DFT (PBEsol) predicts that neutral interstitial arsenic in ZB indium monoarsenide (supercell of 32 atoms) (remark: doubtful: the moment doesn't fit the electron count, so bands are partly filled on this k-mesh) has a calculated E_LUMO − E_HOMO of 0.000 eV. DFT (r2SCAN) predicts that a neutral carbon-on-germanium antisite in rhombohedral Si₂CGe [R3m, #160] (supercell of 28 atoms) has a density of electronic states g(E) within roughly 0.4 eV on either side of the Fermi level of 0.118 states/eV per atom. HSE06@PBE predicts that a sheet of rhombohedral indium(II) selenide [R3m, #160] (thickness of 3 layers) has an ionization potential (IP) of 5.81 eV. Stillinger-Weber (force field) gives tetragonal Cd₃SSe₂ [I4̄m2, #119] a volume per atom of 26.7 Å³ per atom. HSE06@PBE gives zincblende magnesium selenide(1 1 0) (thickness t = 8.4 Å) an electron affinity of 3.13 eV. DFT (PBEsol) predicts that LiBiHfTiO6 [R3] has a volumetric mass density of 7.401 g/cc, a mean NN distance of 2.001 angstrom, a lattice constant a of 5.471 angstrom, a c-axis lattice parameter of 13.98 angstrom, an average bond length from Ti to its 3 closest atoms of 1.888 angstrom and an average bond length from Hf to its 3 closest atoms of 1.999 angstrom. DFT (PBEsol) predicts that trigonal Al₈As₇P [P3m1, #156] has a volumetric mass density of 3.544 g/cc, a mean NN distance of 2.431 angstrom, a lattice constant a of 7.979 angstrom, a c-axis lattice parameter of 6.554 angstrom, an average bond length from As to its 4 closest atoms of 2.457 angstrom and an average bond length from P to its 4 closest atoms of 2.390 angstrom. DFT (r2SCAN) gives Cl substituting for O in Sr2GaVO6 [Fm-3m] (1 in 24) a cell spin magnetic moment of 1 μB and a largest on-site spin moment of 0.762 μB. MEAM (force field) gives trigonal CoCu(101̄0) [P3̄m1, #164] (thickness t = 8.6 Å) an E_surf of 1.59 J m⁻². DFT (PBE) predicts that the (101) surface of CuAl2-type Ta2Ni [I4/mcm] (9.4 Å film) has a WF of 3.73 eV. DFT (PBEsol) predicts that Sr2RuNbO6 [I4/m] has a calculated energy band gap of 0.00 eV. DFT (PBEsol) predicts that a (11-20) film of AuPdSn₂ (approximately 8 Å thick) has a density of electronic states g(E) within roughly 0.2 eV on either side of the Fermi level of 0.645 states/eV per atom. PBE+D3(BJ) predicts that a neutral selenium-on-sulfur antisite (site 1 of 2) in orthorhombic W₃MoS₄Se₄ [Pmm2, #25] (supercell of 24 atoms) has a mean radial shift ⟨Δr⟩ of the defect's first neighbours (negative if inward) of 0.026 angstrom and a maximum host-atom displacement Δr_max of 0.027 angstrom. DFT (LDA) gives CoNi3Si8 [Pm-3m] a density of electronic states g(E) within roughly 0.4 eV on either side of the Fermi level of 0.182 states/eV per atom. rev-vdW-DF2 gives tetragonal sodium tetrathioarsenate [P4̄2₁c, #114] (remark: doubtful: it includes the strain energy of another functional's geometry) a ΔEf of -0.86 eV/atom. PBE0@PBE predicts that monoclinic dilithium carbonate(0 0 1) (thickness t = 11.5 Å) has an electron affinity of 0.40 eV.